| Formula | System | Functional | Remark | Result |
|---|---|---|---|---|
| chlorinated monoclinic HfO2(-111), with 2.3 terminal Cl and 6.9 bridging Cl per nm² | tetrakis(ethylmethylamido)hafnium adsorbed, 1.31 nm² cell, gas at 10 Pa | transition-state theory on optB88-vdW//r2SCAN+rVV10 | not checked against measurements; includes the strain of a crowded layer | log10 of the equilibrium fractional coverage by the intact molecule, ignoring reactions (250 °C) -6.0 |
| bare tungsten(110) | MoCl5 adsorbed on a full inhibitor layer of phenol (bound by phenol → C6H5O* + ½ H2; 2.7 per nm²), less one molecule per cell,, 1.48 nm² cell, gas at 10 Pa | transition-state theory on optB88-vdW//r2SCAN+rVV10 | not checked against measurements; with estimated vibrations | log10 of the equilibrium fractional coverage by the intact molecule, ignoring reactions (400 °C) 0.0 |
| clean (100) surface of TiN | tricarbonyl(trimethylenemethane)ruthenium adsorbed on a full inhibitor layer of trimethoxy(phenyl)silane (bound by SiPh(OMe)3 → SiC8H11O2* + CH3O*; 1.1 per nm²), 1.78 nm² cell, gas at 10 Pa | transition-state theory on r2SCAN+rVV10 | not checked against measurements; the adsorbed precursor has a lower state, perhaps behind a barrier; with estimated vibrations | log10 of the equilibrium fractional coverage by the intact molecule, ignoring reactions (250 °C) -7.1 |
| amorphous SiO2 with 4.1 OH per 100 Å² of surface | dicarbonyl(cyclopentadienyl)cobalt adsorbed on a full inhibitor layer of acetic acid (bound by AcOH + OH* → C2H3O2* + H2O; 3.4 per nm²), 1.45 nm² cell, gas at 10 Pa | transition-state theory on HSE06-D3(BJ)//r2SCAN+rVV10 | not checked against measurements; one patch of a glass that a learned potential made; the slab has a lower form; with estimated vibrations | log10 of the equilibrium fractional coverage by the intact molecule, ignoring reactions (250 °C) -7.7 |
| bare copper(111) | HfCl4 adsorbed on a full inhibitor layer of thiophene (bound by thiophene → C4H3S* + ½ H2; 4.7 per nm²), 1.48 nm² cell, gas at 10 Pa | transition-state theory on r2SCAN+rVV10 | not checked against measurements; with estimated vibrations | log10 of the equilibrium fractional coverage by the intact molecule, ignoring reactions (250 °C) -8.1 |